First-principles data

Calculations on Ni8GaAs2 (space group #12) with r2SCAN meta-GGA yield an E_f of -0.20 eV per atom.
With r2SCAN meta-GGA, we obtain for Ca2Al (space group #139) an E_f of -0.16 eV per atom.
With r2SCAN+U, we obtain for MgCdMnF6 (space group #163) an E_f of -3.05 eV per atom.
With r2SCAN meta-GGA, we obtain for BaSrLa2 (space group P4mm) an E_f of 0.07 eV per atom.
With r2SCAN+U, we obtain for K2Pu3O6 (space group #12) an E_f of -2.96 eV per atom.
With r2SCAN+rVV10, we obtain for AcGaS3 (space group #12) an E_f of -1.69 eV per atom.
With r2SCAN meta-GGA, we obtain for Zn5Ga2 (space group #72) an E_f of 0.08 eV per atom.
Calculations on LaNiPN (space group #129) with r2SCAN meta-GGA yield an E_f of -1.30 eV per atom.
With r2SCAN meta-GGA, we obtain for ThTcAsN (space group #129) an E_f of -1.23 eV per atom.
With r2SCAN meta-GGA, we obtain for Rb5F6 (space group C2/m) an E_f of -2.56 eV per atom.
Calculations on C10H5ClO3 (space group P-1) with r2SCAN+rVV10 yield an E_f of -0.22 eV per atom.
With r2SCAN meta-GGA, we obtain for In12Ga3Sn (space group #47) an E_f of 0.06 eV per atom.
With r2SCAN+U, we obtain for MgMoF5 (space group #15) an E_f of -3.18 eV per atom.
With r2SCAN+U+rVV10, we obtain for NaCd2MnBr8 (space group #10) an E_f of -1.06 eV per atom.
With r2SCAN meta-GGA, we obtain for LaYAu2Ge2 (space group #156) an E_f of -0.95 eV per atom.
Calculations on VHTeSe (space group #160) with r2SCAN+rVV10 yield an E_f of -0.45 eV per atom.